Simulation summary

We ran r2SCAN on Hf3AlO (space group Cmcm, #63) (remark: metallic, and in good metals electrons carry most of the heat) and found that its bulk/shear modulus ratio is 1.82, its longitudinal sound velocity vL is 4.87 km/s, its transverse speed of sound is 2.74 km/s, its average sound velocity is 3.05 km/s, its Debye temperature TD is 357 K and its minimum phonon thermal conductivity is 0.89 W/m-K.
When AgTi2Se4 (space group P2/m) is calculated with r2SCAN (remark: metallic, and in good metals electrons carry most of the heat), the bulk/shear modulus ratio is 2.23, the longitudinal sound velocity vL is 3.93 km/s, the transverse speed of sound is 2.08 km/s, the average sound velocity is 2.33 km/s, the Debye temperature TD is 247 K and the minimum phonon thermal conductivity is 0.57 W/m-K.
We ran r2SCAN on Zr4AlGeC2 (space group P-6m2, #187) (remark: metallic, and in good metals electrons carry most of the heat) and found that its bulk/shear modulus ratio is 1.45, its longitudinal sound velocity vL is 6.72 km/s, its transverse speed of sound is 4.03 km/s, its average sound velocity is 4.45 km/s, its Debye temperature TD is 516 K and its minimum phonon thermal conductivity is 1.2 W/m-K.
We ran r2SCAN on Zr4SiAs (space group P4/mcc, #124) (remark: metallic, and in good metals electrons carry most of the heat) and found that its bulk/shear modulus ratio is 1.38, its longitudinal sound velocity vL is 6.26 km/s, its transverse speed of sound is 3.80 km/s, its average sound velocity is 4.20 km/s, its Debye temperature TD is 464 K and its minimum phonon thermal conductivity is 1.1 W/m-K.
When Ti5Si2Te (space group I4/mcm, #140) is calculated with r2SCAN (remark: metallic, and in good metals electrons carry most of the heat), the bulk/shear modulus ratio is 1.45, the longitudinal sound velocity vL is 7.07 km/s, the transverse speed of sound is 4.23 km/s, the average sound velocity is 4.68 km/s, the Debye temperature TD is 550 K and the minimum phonon thermal conductivity is 1.3 W/m-K.
When ordered Cs0.5Li0.5Br (space group P4/nmm, #129) is calculated with r2SCAN+rVV10, the bulk/shear modulus ratio is 2.41, the longitudinal sound velocity vL is 2.71 km/s, the transverse speed of sound is 1.40 km/s, the average sound velocity is 1.57 km/s, the Debye temperature TD is 146 K and the minimum phonon thermal conductivity is 0.30 W/m-K.
We ran r2SCAN on MgNi6ZnN2 (space group Fm-3m, #225) (remark: metallic, and in good metals electrons carry most of the heat) and found that its bulk/shear modulus ratio is 2.79, its longitudinal sound velocity vL is 6.35 km/s, its transverse speed of sound is 3.13 km/s, its average sound velocity is 3.51 km/s, its Debye temperature TD is 477 K and its minimum phonon thermal conductivity is 1.5 W/m-K.
We ran r2SCAN on RbOH·H2O (space group Cmc21, #36) and found that its bulk/shear modulus ratio is 2.24, its longitudinal sound velocity vL is 3.70 km/s, its transverse speed of sound is 1.96 km/s, its average sound velocity is 2.19 km/s, its Debye temperature TD is 289 K and its minimum phonon thermal conductivity is 0.83 W/m-K.
We ran r2SCAN on RuNb4S8 (space group P63/mmc, #194) (remark: metallic, and in good metals electrons carry most of the heat) and found that its bulk/shear modulus ratio is 1.41, its longitudinal sound velocity vL is 6.21 km/s, its transverse speed of sound is 3.75 km/s, its average sound velocity is 4.14 km/s, its Debye temperature TD is 473 K and its minimum phonon thermal conductivity is 1.1 W/m-K.
We ran r2SCAN on Sc6NiSn2 (space group P-62m, #189) (remark: metallic, and in good metals electrons carry most of the heat) and found that its bulk/shear modulus ratio is 1.80, its longitudinal sound velocity vL is 5.31 km/s, its transverse speed of sound is 3.00 km/s, its average sound velocity is 3.33 km/s, its Debye temperature TD is 354 K and its minimum phonon thermal conductivity is 0.80 W/m-K.
When Sc4Ag3Ga (space group P4/mmm, #123) is calculated with r2SCAN (remark: metallic, and in good metals electrons carry most of the heat), the bulk/shear modulus ratio is 2.47, the longitudinal sound velocity vL is 4.74 km/s, the transverse speed of sound is 2.43 km/s, the average sound velocity is 2.72 km/s, the Debye temperature TD is 300 K and the minimum phonon thermal conductivity is 0.73 W/m-K.
When TbIrIn (space group P-62m, #189) is calculated with r2SCAN (remark: metallic, and in good metals electrons carry most of the heat), the bulk/shear modulus ratio is 3.17, the longitudinal sound velocity vL is 3.75 km/s, the transverse speed of sound is 1.77 km/s, the average sound velocity is 1.99 km/s, the Debye temperature TD is 214 K and the minimum phonon thermal conductivity is 0.53 W/m-K.
We ran r2SCAN on Ca2AuSi2 (space group C2/m, #12) (remark: metallic, and in good metals electrons carry most of the heat) and found that its bulk/shear modulus ratio is 1.31, its longitudinal sound velocity vL is 4.26 km/s, its transverse speed of sound is 2.62 km/s, its average sound velocity is 2.89 km/s, its Debye temperature TD is 306 K and its minimum phonon thermal conductivity is 0.67 W/m-K.
When cubic Sr2ZnMoO6 is calculated with r2SCAN, the bulk/shear modulus ratio is 2.09, the longitudinal sound velocity vL is 6.56 km/s, the transverse speed of sound is 3.55 km/s, the average sound velocity is 3.96 km/s, the Debye temperature TD is 509 K and the minimum phonon thermal conductivity is 1.4 W/m-K.
We ran r2SCAN on ScMgSn2 (space group I4/mmm, #139) (remark: metallic, and in good metals electrons carry most of the heat) and found that its bulk/shear modulus ratio is 2.27, its longitudinal sound velocity vL is 4.23 km/s, its transverse speed of sound is 2.23 km/s, its average sound velocity is 2.49 km/s, its Debye temperature TD is 262 K and its minimum phonon thermal conductivity is 0.60 W/m-K.
We ran r2SCAN+U on Cr2(PO4)(P2O7) (space group C2/c, #15) and found that its bulk/shear modulus ratio is 1.63, its longitudinal sound velocity vL is 7.14 km/s, its transverse speed of sound is 4.15 km/s, its average sound velocity is 4.61 km/s, its Debye temperature TD is 600 K and its minimum phonon thermal conductivity is 1.6 W/m-K.
We ran r2SCAN on orthorhombic Cd2SnO4 and found that its bulk/shear modulus ratio is 2.96, its longitudinal sound velocity vL is 5.45 km/s, its transverse speed of sound is 2.63 km/s, its average sound velocity is 2.96 km/s, its Debye temperature TD is 377 K and its minimum phonon thermal conductivity is 1.1 W/m-K.
We ran r2SCAN on mottramite (PbCuVO4(OH)) and found that its bulk/shear modulus ratio is 2.41, its longitudinal sound velocity vL is 4.50 km/s, its transverse speed of sound is 2.33 km/s, its average sound velocity is 2.60 km/s, its Debye temperature TD is 339 K and its minimum phonon thermal conductivity is 0.97 W/m-K.
When Fe2Pt9Au (space group P4/mmm, #123) is calculated with r2SCAN (remark: metallic, and in good metals electrons carry most of the heat), the bulk/shear modulus ratio is 3.31, the longitudinal sound velocity vL is 4.23 km/s, the transverse speed of sound is 1.96 km/s, the average sound velocity is 2.21 km/s, the Debye temperature TD is 266 K and the minimum phonon thermal conductivity is 0.74 W/m-K.
We ran r2SCAN+rVV10 on YIn3Se4 (space group R-3m, #166) and found that its bulk/shear modulus ratio is 2.07, its longitudinal sound velocity vL is 3.58 km/s, its transverse speed of sound is 1.94 km/s, its average sound velocity is 2.17 km/s, its Debye temperature TD is 215 K and its minimum phonon thermal conductivity is 0.46 W/m-K.
We ran r2SCAN on WCr (space group Imma, #74) (remark: metallic, and in good metals electrons carry most of the heat) and found that its bulk/shear modulus ratio is 1.74, its longitudinal sound velocity vL is 5.37 km/s, its transverse speed of sound is 3.06 km/s, its average sound velocity is 3.40 km/s, its Debye temperature TD is 421 K and its minimum phonon thermal conductivity is 1.1 W/m-K.
We ran r2SCAN on K3LaTe2O9 (space group P63/mmc, #194) and found that its bulk/shear modulus ratio is 3.13, its longitudinal sound velocity vL is 5.33 km/s, its transverse speed of sound is 2.52 km/s, its average sound velocity is 2.84 km/s, its Debye temperature TD is 335 K and its minimum phonon thermal conductivity is 0.91 W/m-K.
When La3CoCu (space group P-1, #2) is calculated with r2SCAN (remark: metallic, and in good metals electrons carry most of the heat), the bulk/shear modulus ratio is 3.72, the longitudinal sound velocity vL is 2.81 km/s, the transverse speed of sound is 1.25 km/s, the average sound velocity is 1.41 km/s, the Debye temperature TD is 140 K and the minimum phonon thermal conductivity is 0.33 W/m-K.
We ran r2SCAN on Ca2MnIr4Ge3 (space group P-4m2, #115) (remark: metallic, and in good metals electrons carry most of the heat) and found that its bulk/shear modulus ratio is 2.86, its longitudinal sound velocity vL is 4.52 km/s, its transverse speed of sound is 2.21 km/s, its average sound velocity is 2.48 km/s, its Debye temperature TD is 282 K and its minimum phonon thermal conductivity is 0.73 W/m-K.